Y2ScC2 (space group C2/m) by r2SCAN meta-GGA → ⟨q_Bader⟩(Y) 1.69 e, ⟨q_Bader⟩(Sc) 1.49 e, ⟨q_Bader⟩(C) -2.33 e